First-principles data

Crystal; Symmetry; Method; Volume [Å³/atom]
ZrAu6Al; P4/mmm; MACE-MPA-0 (machine-learned potential); 18.1